Computed values

When HfSiC$_2$ (P6$_3$mc, #186) is calculated with PET-MAD-S 1.6 (machine-learned potential), the stiffness matrix element C44 is 58.67 GPa. We ran DFT-PBEsol on ordered Sn$_{0.5}$Si$_{0.5}$O$_2$ (R-3m, #166) (at 2 gigapascals) (remark: doubtful) and found that its hole effective mass (harmonic mean over directions) is 3.648 m₀. We ran DFT-PBE on TiZrO4 (P-4m2) (at 3 GPa) and found that its V/N is 11 Å³/atom. When RuPdGe (P4/nmm) (-1.5% biaxial strain in the (001) plane) is calculated with DFT-PBEsol, the computed energy gap is 0.0 eV.